At the MACE-MPA-0 (machine-learned potential) level, PtPdSi in I-4m2 (remark: doubtful) shows a volume of 15.6 Å3/atom.

According to MACE-MPA-0 (machine-learned potential), Ba2CoAgAs2 in Pmm2 has a volume of 26.8 Å3/atom.

According to DFT-PBEsol, ordered Si0.5Sn0.25Ge0.25 in Pmm2 ((1+1) SL) has a crystal density of 4.296 g cm⁻³, a mean nearest-neighbor separation of 2.422 angstrom, a cell length a of 4.058 angstrom, a b-axis lattice constant of 6.680 angstrom, a c of 7.058 angstrom and a Ge–neighbour distance averaged over the 4 closest atoms of 2.449 angstrom.

According to MACE-MPA-0 (machine-learned potential), ordered NbAs0.5P0.5 in Pmm2 ((1+1) SL) has a volume of 16.5 Å3/atom.

According to DFT-PBEsol, ordered CdS0.5Te0.25Se0.25 in P-4m2 ((1+1) SL) has a crystal density of 5.364 g cm⁻³, a mean nearest-neighbor separation of 2.591 angstrom, a cell length a of 4.300 angstrom, a c of 12.06 angstrom, a Te–neighbour distance averaged over the 4 closest atoms of 2.776 angstrom and a Se–neighbour distance averaged over the 4 closest atoms of 2.632 angstrom.

According to DFT-PBEsol, MnCoCuAl in P4mm (remark: not the ground state) has a ΔE_f of -0.14 eV atom⁻¹.

At the LDA (VWN) level, a sheet of IrO2 (two layers, parallel, O over O) shows a density of states within about 0.2 eV of the Fermi energy of 0.827 states/eV per atom.

According to DFT-PBEsol, HfSi2C3 in P63mc has a harmonic average of the effective mass of holes over crystal directions of 0.464 m_0.

At the PBE+D3(BJ) level, a sheet of CdInAlS4 (two layers, turned 180°, S over a deeper S) shows a theoretical electronic band gap of 0.89 eV.

At the PBEsol+D3 level, a 2D sheet of InS (two monolayers stacked with a 180° twist, sulfur over hollow sites) shows a conduction band minimum below the vacuum level of 4.99 eV.

According to SevenNet-l3i5 (machine-learned potential), La2MnCoSiGe in Pm ((2+2) SL) has an incompressibility of 54 GPa.

At the DFT-PBE level, CoCuGaAs in Pmn21 shows a volume of 14.2 Å3/atom.